First-principles data

At the LDA level, BaSeI [Immm] (on the lattice of BaTeI) shows a calculated VBM–CBM gap of 1.88 eV.
According to HSE06, tetragonal MgAg₂GeS₄ [#111] has a calculated VBM–CBM gap of 1.71 eV.
According to DD-r2SCANH, tetragonal indium gallium aluminum phosphide InGa₂AlP₄ [#111] (+0.5% equibiaxial strain in (001)) has a calculated VBM–CBM gap of 2.20 eV.
According to r²SCAN, tetragonal YSbSe [#139] has a calculated VBM–CBM gap of 0.00 eV.
At the HSE06 level, orthorhombic cesium gold zinc selenide CsAuZnSe₂ [#67] shows a calculated VBM–CBM gap of 2.73 eV.
At the LDA level, ZnMg3SeTe2S [Pm] shows a calculated VBM–CBM gap of 1.29 eV.
At the rev-vdW-DF2 level, HfTaIn4 [P4/mmm] (-2% biaxial strain in the (001) plane) shows a calculated VBM–CBM gap of 0.00 eV.
According to HSE06, SnPt2SSe5 [P3m1] has a calculated VBM–CBM gap of 0.60 eV.